Simulation summary

[r2SCAN] CdCu2 Laves phase (P6_3/mmc) (remark: not checked against measurements): Fermi surface area summed over both spins = 32.2 Å⁻², mean Fermi velocity = 9.51 ×10⁵ m/s, density of states at the Fermi level = 0.338 states/(eV atom)
[r2SCAN+rVV10] clean (110) facet of W, reaction C5H7O2* + H2O → Hacac + OH* at a full inhibitor layer of acetylacetone (enol) (bound by Hacac → C5H7O2* + ½ H2; 2.7 per nm²), 1.48 nm² cell (remark: this method missed its lab check on layers' densities and losses): activation barrier (from the adsorbed state) = 0.55 eV, transition-state energy (relative to the separated reactants) = 0.13 eV, reaction energy (from the separated reactants to the adsorbed products) = 0.06 eV, reaction energy (from the separated reactants to the separated products) = 2.45 eV, reaction energy (from the separated reactants to the separated products, with the surface annealed) = 1.88 eV, desorption energy of the gaseous product = 2.38 eV